| Compound | Symmetry | Case | Method | Result |
|---|---|---|---|---|
| Zr₆CoBi₂(101̄0) surface | P6̄2m, hexagonal | non-spin-polarized | r2SCAN meta-GGA | workfunction 3.9 eV |
| Mg₃Au₂In | Pmc2₁, orthorhombic | - | r2SCAN meta-GGA | total magnetic moment per atom 0.0 μ_B/atom |
| La₂Pt₄Ga₃(150) surface | Cmce, orthorhombic | - | r2SCAN meta-GGA | workfunction 3.5 eV |
| ZnGa₄As₄S | R3m, rhombohedral | - | HSE06 hybrid DFT | aa component of the lattice thermal conductivity tensor at 300 K (phonon Boltzmann equation, DFT-HSE06) 22.03 W/(m·K); κph,b (300 K, HSE06 BTE) 22.03 W/(m·K); component of the lattice thermal conductivity tensor along c at 300 K (DFT-HSE06, BTE) 16.83 W/(m·K); mean free path above which phonons carry half of the heat at 300 K (Boltzmann transport, HSE06) 222.2 nm; mean phonon thermal conductivity κph at 300 K for isotopically pure material (Boltzmann transport, HSE06) 20.66 W/(m·K); relative weight of the four-phonon channel in the scattering of phonons that carry heat, from HSE06-based Boltzmann transport at 300 K 9.0 % |
| HgCd2Te3 | Cmc21 | - | r2SCAN+rVV10 | BTE-calculated LTC along the a axis at 300 K using r2SCAN 0.79 W/(m·K); lattice thermal conductivity along the b axis at 300 K (BTE, r2SCAN) 0.79 W/(m·K); lattice thermal conductivity along the c axis at 300 K (BTE, r2SCAN) 0.98 W/(m·K); Λ at κ_cum/κL = 0.5 (r2SCAN phonon BTE, 300 K) 36.4 nm; average lattice thermal conductivity κL at 300 K without isotope scattering (Boltzmann transport equation, r2SCAN) 0.86 W/(m·K); r2SCAN BTE 4ph share of heat-carrying phonon scattering at T = 300 K 36.1 % |
| 3C-germanium carbide | - | - | r2SCAN, Reuss's bound at 300 K | Reuss bulk modulus KR at 300 K (r2SCAN) 183.8 GPa |
| Bi₂MgO₄ | C2/m, monoclinic | - | r2SCAN meta-GGA | ρ 7.99 g cm⁻³; E_hull (compound itself excluded from the hull) 49 meV per atom; cohesive energy (E_coh) 4.24 eV/atom |
| Sc₆Ni₂Si | P6̄2m, hexagonal | - | r2SCAN meta-GGA | ratio of the second-largest to the largest principal plasma energy 1; solar absorptance of a flat surface 45 %; T_vis (daylight, 10 nm thick film) 31 %; quasi-static Q_LSPR (−ε1/ε2) at 633 nm 0.00; spectral reflectance at 633 nm 48 %; absolute reflectance anisotropy between polarizations at 633 nm 8 points |
| CrMnB₃(170) surface | Cmcm, orthorhombic | - | r2SCAN meta-GGA | surface energy γ 2.4 J/m^2 |
| SrRhCd | P2₁/c, monoclinic | - | Meep, on r2SCAN | polarization contrast ratio of the wire grid at a wavelength of 365 nm 21.5 dB; WGP transmittance T at λ = 365 nm 65 % |
| ordered Hf₀.₅Ti₀.₅N(101̄4) surface | R3̄m, rhombohedral | - | r2SCAN meta-GGA | workfunction 2.4 eV |
| Ag₂Zn₃ | C2/m, monoclinic | - | r2SCAN+rVV10 | E_form 0.0 eV/atom |
| In₆TeO₁₂ | R3̄, rhombohedral | - | r2SCAN, harmonic | r²SCAN maximum phonon frequency ω_max 726 cm^-1; r2SCAN frequency of the softest cell-doubling mode (imaginary shown as negative) 56 cm^-1; ratio of upper to lower edge energy of the lowest-energy phonon gap with the r2SCAN meta-GGA (taken as 1 if gapless) 1.04; volumetric lattice heat capacity CV/V at 298 K from r2SCAN harmonic phonons 2.605 MJ/(m³·K) |
| Cu₂ZnGeTeS₃ | Cm, monoclinic | - | HSE06 hybrid DFT | total magnetic moment per atom 0.0 μ_B/atom |
| MgIn₂SnAs₄ | I4̄2m, tetragonal | - | DD-r2SCANH with spin-orbit coupling | DD-r2SCANH minimum direct gap minus fundamental gap 0.00 eV |
| La₂SnTe | I4₁/amd, tetragonal | temperature: 300, grain: 20 | HSE06 hybrid DFT | relative weight of the four-phonon channel in the scattering of phonons that carry heat, from HSE06-based Boltzmann transport at 300 K 16.5 %; mean free path above which phonons carry half of the heat at 300 K (Boltzmann transport, HSE06) 52.8 nm |
| CdAlSbS | R3m, rhombohedral | - | r2SCAN meta-GGA | total magnetic moment per atom 0.0 μ_B/atom |
| ordered CdGe₀.₅Si₀.₅As₂ | I4̄, tetragonal | - | strained cells' stresses (r2SCAN+rVV10) | longitudinal elastic modulus (AMSET input) 111 GPa |
| RbAlTe₂ | I4/mcm, tetragonal | - | r2SCAN+rVV10 | bulk modulus B0 23 GPa |
| hexagonal FeInO₃ | P6₃/mmc, hexagonal | start: r²SCAN | spin-polarised G₀W₀@r2SCAN (with r2SCAN+U's spin-orbit coupling added) | G0W0 quasiparticle band gap including spin-orbit coupling (r2SCAN starting point) 2.38 eV; exchange splitting of the conduction band edge from G0W0 on top of r2SCAN including spin-orbit coupling 0.00 eV; onset of unoccupied d states measured from the conduction band bottom (G0W0+SOC, r2SCAN starting point) 0.00 eV |
| AgCdInSe₃ | I4̄2d, tetragonal | - | r2SCAN+rVV10 | E_form -0.6 eV/atom |
| Cd3ZnS4 | P-43m | start: r²SCAN | G₀W₀@r2SCAN | G0W0-corrected r2SCAN minimum direct band gap 2.65 eV; Eg,dir − Eg (G0W0 on r2SCAN) 0.00 eV |
| CsHg₂I₅ | P2₁/m, monoclinic | - | a fit to the RPA's screening (on r2SCAN's bands) | range-separation parameter of the model dielectric function 1.13 Å⁻¹ |
| Sn₂Te₅(001) surface | C2/m, monoclinic | - | r2SCAN meta-GGA | surface energy γ 0.1 J/m^2 |